1. amorphous Si3N4 with 4.3 NH2 and 4.3 NH per nm², reaction [C2H4S2]H* + Ru(EtCp)2 → [C2H4S2]Ru(EtCp)* + EtCpH (Ru(EtCp)2 = bis(ethylcyclopentadienyl)ruthenium) at a full inhibitor layer of 1,2-ethanedithiol (bound by ethanedithiol + NH2* → C2H5S2* + NH3; 3.4 per nm²), 1.16 nm² cell, gas at 10 Pa: transition-state theory on ωB97M-V//r2SCAN+rVV10 (remark: not checked against measurements; crowded by its periodic images; its edge-sharing tetrahedra may be unusually reactive; one patch of a glass that a learned potential made; the reference layer relaxed to a lower form; the slab has a lower form; with estimated vibrations) log10 of the net rate per site in s⁻¹, ignoring competing reactions (150 °C) -16.1, log10 of the net rate per site in s⁻¹, ignoring competing reactions (250 °C) -13.1, log10 of the net rate per site in s⁻¹, ignoring competing reactions (350 °C) -11.1